[PBE+D3(BJ)] AlGaO3 [R3m, rhombohedral], -1% equibiaxial strain in (0001) (remark: doubtful): direction-averaged hole mass m_h (harmonic mean) = 1.415 m₀
[DFT-PBE] BGaPSb [P3m1, trigonal]: direction-averaged hole mass m_h (harmonic mean) = 0.240 m₀